At the transition-state theory on ωB97M-V//r2SCAN+rVV10 level, (1-ethyl-1,4-cyclohexadiene)(ethylbenzene)ruthenium adsorbed on amorphous Al2O3 with 7.2 OH/nm² (1.11 nm² cell) (remark: not checked against measurements; one patch of a glass that a learned potential made; the slab has a lower form) shows an activation energy of non-dissociative desorption at 250 °C (Arrhenius) of 1.22 eV, a log10 k_des (k_des in s⁻¹) for desorption of the intact molecule at 150 °C of 4.0, a log10 k_des (k_des in s⁻¹) for desorption of the intact molecule at 250 °C of 6.8, a log10 k_des (k_des in s⁻¹) for desorption of the intact molecule at 350 °C of 8.7 and a log10 k_des (k_des in s⁻¹) for desorption of the intact molecule at 450 °C of 10.0.